{"formula": "dinickel silicide", "sg": "Pnma", "case": "rhenium at the silicon position (Re_{Si}), chemical potentials bounded by the elemental phases or spontaneous vacancy formation, competing compounds not considered", "xc": "r2SCAN", "remark": "not checked against measurements", "dissolution energy of Re from bulk Re (Ni-rich) [eV]": 1.78, "dissolution energy of Re from bulk Re (Si-rich) [eV]": 3.36}
{"formula": "RuTi", "sg": "Pm-3m", "case": "Au on Ru's site", "xc": "r2SCAN", "remark": "not checked against measurements", "dissolution energy of Au with elemental bulk Au and Ru as reference states [eV]": 1.76}
{"formula": "an extra B atom in amorphous WSi2", "case": "relaxed from the largest voids, mean over sites", "xc": "RPBE on r2SCAN geometries", "remark": "not checked against measurements; a learned potential made the glass", "E_sol (ref. bulk B) [eV]": 0.40}
{"formula": "divanadium nitride", "sg": "P-31m", "case": "iridium at the nitrogen position (Ir_{N}), lowest-energy inequivalent site", "xc": "optB86b-vdW on r2SCAN geometries", "remark": "not checked against measurements", "solution energy of Ir relative to bulk Ir and N₂ [eV]": 6.40}
{"formula": "iridium monosilicide", "sg": "Pnma", "case": "molybdenum at the iridium position (Mo_{Ir}), chemical potentials bounded by the elemental phases or spontaneous vacancy formation, competing compounds not considered", "xc": "optB86b-vdW on r2SCAN geometries", "remark": "not checked against measurements", "dissolution energy of Mo from bulk Mo (Ir-rich) [eV]": 1.31, "dissolution energy of Mo from bulk Mo (Si-rich) [eV]": 0.01}
{"formula": "palladium silicide", "sg": "P-62m", "case": "tungsten at the silicon position (W_{Si}), most favorable crystallographically distinct site, rich conditions limited only by the pure elements or spontaneous vacancies, no other intermetallics or compounds included", "xc": "PBEsol on r2SCAN geometries", "remark": "not checked against measurements", "dissolution energy of W from bulk W (Pd-rich) [eV]": 1.49, "dissolution energy of W from bulk W (Si-rich) [eV]": 3.79}
{"formula": "titanium disilicide", "sg": "Cmcm", "case": "gold at the titanium position (Au_{Ti}), chemical potentials bounded by the elemental phases or spontaneous vacancy formation, competing compounds not considered", "xc": "r2SCAN", "remark": "not checked against measurements", "dissolution energy of Au from bulk Au (Ti-rich) [eV]": 4.39, "dissolution energy of Au from bulk Au (Si-rich) [eV]": 2.97}
{"formula": "rhodium silicide", "sg": "Pnma", "case": "bound Cl–vacancy pair, with the vacancy on the Si site,, Cl coordinated by 6 Rh and 2 Si, vacancy formation energy included, Cl from HCl releasing H₂, removed Si referenced to elemental Si", "xc": "r2SCAN+rVV10 on rescaled r2SCAN geometries", "remark": "not checked against measurements", "heat of solution without zero-point correction [eV]": 3.80, "solution energy including r2SCAN zero-point energy [eV]": 3.79}
{"formula": "tungsten mononitride", "sg": "Pm-3m", "case": "magnesium at the tungsten position (Mg_{W})", "xc": "optB86b-vdW on r2SCAN geometries", "remark": "not checked against measurements", "dissolution energy of Mg with elemental bulk Mg and W as reference states [eV]": 1.19}
{"formula": "niobium", "sg": "Im-3m", "case": "lithium substitutional (Li_{Nb})", "xc": "RPBE on r2SCAN geometries", "remark": "not checked against measurements", "dissolution energy of Li, referenced to bulk Li [eV]": 1.27}
{"formula": "hafnium diboride", "sg": "P6/mmm", "case": "bismuth at the boron position (Bi_{B}), chemical potentials bounded by the elemental phases or spontaneous vacancy formation, competing compounds not considered", "xc": "optB86b-vdW on r2SCAN geometries", "remark": "not checked against measurements; may not be converged with the cell's size", "dissolution energy of Bi from bulk Bi (Hf-rich) [eV]": 9.81, "dissolution energy of Bi from bulk Bi (B-rich) [eV]": 11.38}
{"formula": "As₂Se₃ glass", "case": "one He atom, guest in the most stable position of one cell, its centre 2.81 Å from the nearest atom of the empty glass, nearest guest–host pair He–Se at 3.12 Å", "xc": "r2SCAN+rVV10", "remark": "not checked against measurements; a learned potential made the glass", "E(host + dissolved gas) − E(host) − E(free gas) [eV]": 0.04, "zero-point correction to the dissolution energy [eV]": 0.03}